First-principles data

Formula  Case  Theory  Remark  Segregation energy relative to the equivalent site in bulk CuAl₂ (negative if bound), most stable site [eV]
N at an interstitial site of the (101)[010] STGB in θ-CuAl₂  solute coverage 1.08 atoms/nm²  PBEsol  not checked against measurements; a lower structure of the clean boundary exists  -0.53